Simulation summary

| Crystal | Symmetry | Theory | Result |
|---|---|---|---|
| IrCaF6 | R-3, no. 148 | r²SCAN | single-crystal elastic constant C15 -5.0 GPa |
| PtPdNiMo | P4mm, no. 99 | r²SCAN | modulus of the nickel nuclear quadrupole coupling e²Qq/h 4.45 MHz; max. NQR freq. (Ni) 2.23 MHz; Vzz(Pd) 1.70 ×10²¹ V/m²; η of the EFG at Pd 0.00; modulus of the palladium nuclear quadrupole coupling e²Qq/h 27.1 MHz; max. NQR freq. (Pd) 8.13 MHz |
| ZnNi2Mn | Fm-3m, no. 225 | r²SCAN | heat of formation -0.28 eV/atom |
| Ba3BPS7 | Pnma, no. 62 | r²SCAN+rVV10 | G 17.8 GPa; Young's modulus E 45.9 GPa; Poisson's ratio ν 0.29; mass density 3.67 g/cm3; K 36.7 GPa; universal anisotropic index 0.45 |
| Al2NbTi | I-4m2, no. 119 | r²SCAN | bare Drude plasma energy 3.92 eV; smallest principal Drude plasma energy ħω_p 3.60 eV; position of the lowest plasmon resonance 17.71 eV; αs (opaque sample) 45 %; visible light transmission (VLT) through a 10 nm film 22 %; width of the hyperbolic region 0.00 eV |
| Zn2Rh4NiGe | P4/mmm, no. 123 | r²SCAN | average net Bader charge per Ni atom 0.30 e; average net Bader charge per Rh atom -0.45 e; average net Bader charge per Zn atom 0.50 e; average net Bader charge per Ge atom 0.48 e |
| MoFeSb | F-43m | r²SCAN | size of the spin moment per molybdenum atom with spin-orbit interaction included 0.66 Bohr magnetons; total spin magnetization with SOC 0.93 μB per formula unit |
| GaIrCoHf | F-43m, no. 216 | r²SCAN | size of the spin moment per cobalt atom with spin-orbit interaction included 1.48 Bohr magnetons |
| Zn23Sc6Ge | Fm-3m, no. 225 | r²SCAN | Sc 3d contribution to N(EF) in states per eV per Sc atom 0.81; Zn 3d contribution to N(EF) in states per eV per Zn atom 0.008; Ge 4s contribution to N(EF) in states per eV per Ge atom 0.005; Ge 4p contribution to N(EF) in states per eV per Ge atom 0.12 |
| LaCl2F | C2/c, no. 15 | r²SCAN | mean Bader atomic volume of lanthanum 19.4 Å³; mean Bader atomic volume of chlorine 29.9 Å³; mean Bader atomic volume of fluorine 16.1 Å³ |
| PbMnRh2 | Fm-3m, no. 225 | r²SCAN | volume scaling exponent of the magnetic moment 0.25; K 166 GPa |
| Zn17HfY | R3m, no. 160 | r²SCAN | avg. Im ε_inter for λ from 800 to 2500 nm 45 |
| SnSrF6 | R-3, no. 148 | r²SCAN | volume 13.2 Å^3/atom |
| TiZr2N2 | C2/m, no. 12 | r²SCAN | G 123 GPa; Young's modulus E 306 GPa; Poisson's ratio ν 0.25; mass density 6.36 g/cm3; K 203 GPa; universal anisotropic index 0.11 |
| GaMnCaSrO5 | C2, no. 5 | r²SCAN+U | effective density of states in the valence band at 300 K 9.5e+19 cm⁻³; splitting between the top valence band and the next same-spin band 0.65 eV; absolute VBM↑–VBM↓ separation 0.11 eV |
| C2H5Cd2N5O8S2 | P-1, no. 2 | r²SCAN + spin-orbit coupling | bandgap (r2SCAN, SOC included) 3.20 eV |
| Rh3Fe2 | I4/mmm, no. 139 | r²SCAN | G 100 GPa; Young's modulus E 261 GPa; Poisson's ratio ν 0.30; mass density 10.2 g/cm3; K 219 GPa; universal anisotropic index 0.30 |
| Al2ZnSr6 | Immm, no. 71 | r²SCAN | heat of formation -0.08 eV/atom |
| Y6AgZn5 | Cmmm | r²SCAN | 400–700 nm absorption cross section per volume of a sphere in water in the small-particle limit 18 μm²/μm³; 700–1350 nm absorption cross section per volume of a sphere in water in the small-particle limit 7.5 μm²/μm³ |
| Mg3TiIr2 | Fd-3m | r²SCAN | density of states at the Fermi level with spin-orbit coupling 0.38 per eV per atom; E_coh with spin-orbit coupling 4.34 eV/atom |
| Cs2NaN3H6 | P4_2/m, no. 84 | r²SCAN | ΔE(VB1–VB2) 0.00 eV |
| GaMg2LaN | Cmcm, no. 63 | r²SCAN | calculated E_gap 0.00 eV |
| C10H6CuN6O8 | P-1, no. 2 | HSE06 | largest sphere-integrated Cu moment magnitude 0.76 Bohr magnetons |
| C9H14Br2O2 | P-1 | r²SCAN+rVV10 | ΔE(VB1–VB2) 0.00 eV |
| Co2Mo | Cmcm, no. 63 | r²SCAN | max. atomic-sphere spin moment ms 1.43 Bohr magnetons |
| TiCs3F6 | Immm, no. 71 | r²SCAN+U | volume 21.8 Å^3/atom |
| Ga3Zn3Ir2Rh | P-62m, no. 189 | r²SCAN | mean Bader atomic volume of rhodium 17.9 Å³; mean Bader atomic volume of iridium 20.0 Å³; mean Bader atomic volume of zinc 11.5 Å³; mean Bader atomic volume of gallium 12.6 Å³ |
| C12H12NO2P | P2_1, no. 4 | r²SCAN+rVV10 shifted to the HSE06 gap | refractive index n for 589 nm light polarised at 19° to the c axis 1.69; RI at 589 nm (along b) 1.82; RI at 589 nm (vibration direction 34° from a) 1.85 |
| Pd2O3 | C2/m | r²SCAN | volume 11.3 Å^3/atom |
| CuPtTa | Imm2, no. 44 | r²SCAN | free-carrier plasma frequency 5.35 eV; Fermi-surface rms average of vF 6.33 ×10⁵ m/s; resistivity–mean free path product (ρλ) 11.3 ×10⁻¹⁶ Ω m²; minimum unscreened plasma frequency 3.29 eV; maximum Drude plasma frequency 6.82 eV; ρ × λ (best axis) 7.35 ×10⁻¹⁶ Ω m² |
| Fe4Ta4Si7 | I4/mmm, no. 139 | r²SCAN | mean Bader atomic volume of tantalum 14.1 Å³; mean Bader atomic volume of iron 11.2 Å³; mean Bader atomic volume of silicon 13.6 Å³ |
| GaZnTi6 | P4/mmm, no. 123 | r²SCAN | magnetization M 0.00 μB per atom |